Simulation summary

Calculations on Sc2In2N [R-3m] with PBEsol yield a N(E) within ~0.2 eV of E_F of 0.579 states/eV per atom, a G_H of 24.65 GPa, an E_VRH of 67.87 GPa, an elastic stiffness constant C11 of 172.2 GPa, an elastic stiffness constant C12 of 57.44 GPa and an elastic stiffness constant C13 of 37.20 GPa. Calculations on trigonal Pt2TaSSe5 [P3m1] (-1.6% (0001) biaxial strain) with HSE12+SOC yield a N(E) within ~0.2 eV of E_F of 0.178 states/eV per atom. With AM05, we obtain for monoclinic Ta3W intermetallic [P2/m] a N(E) within ~0.2 eV of E_F of 1.006 states/eV per atom and an average Fermi velocity of 4.867 10⁵ m/s. With optPBE-vdW, we obtain for hexagonal tantalum iridium germanide (TaIrGe) [P-62m] a N(E) within ~0.2 eV of E_F of 0.795 states/eV per atom. With r2SCAN, we obtain for trigonal WNbSiC3 [P3m1] (+1.6% biaxial (10-10) strain at constant perpendicular cell length) a N(E) within ~0.2 eV of E_F of 0.412 states/eV per atom, a ΔE vs. the undeformed cell of 10.55 meV per atom and a half-trace of the in-plane stress tensor (compression negative) of 8.251 GPa. With r2SCAN, we obtain for hexagonal scandium rhodium boride (ScRh3B2) [P6/mmm] (with the lattice vectors of YRh3B2) a N(E) within ~0.2 eV of E_F of 0.388 states/eV per atom, a Drude plasma energy ħω_p averaged over directions of 4.735 eV, a free-carrier plasma energy in the ab plane of 2.832 eV, an unscreened plasma frequency along c of 7.157 eV, a directionally averaged resistivity–mean free path product of 12.72 10⁻¹⁶ Ω m² and a product of resistivity and electron mean free path in the ab plane of 29.09 10⁻¹⁶ Ω m². Calculations on orthorhombic nickel palladium sulfide (Ni2PdS4) [Cmmm] (pressurized to 3 GPa) with r2SCAN yield a N(E) within ~0.2 eV of E_F of 0.500 states/eV per atom. Calculations on cubic ZrTiMoPd intermetallic [F-43m] (with the lattice vectors of ZrTiMoCu) with LDA yield a N(E) within ~0.2 eV of E_F of 0.507 states/eV per atom and an average Fermi velocity of 3.961 10⁵ m/s.